{"compound": "MgAg6Zn5", "space_group": "Immm", "method": "r²SCAN", "electron occupation of the 4d subshell per silver atom": 9.9, "occupied Ag 4d band center relative to the Fermi level [eV]": -5.43, "electron occupation of the 3d subshell per zinc atom": 10, "occupied Zn 3d band center relative to the Fermi level [eV]": -7.82}
{"compound": "Rb2CoCl4", "space_group": "Pnma", "method": "r2SCAN+U+rVV10", "electron occupation of the 4p subshell per rubidium atom": 6.0, "Rb 4p-band center vs. VBM (occupied states) [eV]": -9.05, "electron occupation of the 3d subshell per cobalt atom": 7.2, "Co 3d-band center vs. VBM (occupied states) [eV]": -2.74, "electron occupation of the 3p subshell per chlorine atom": 5.7, "Cl 3p-band center vs. VBM (occupied states) [eV]": -1.68}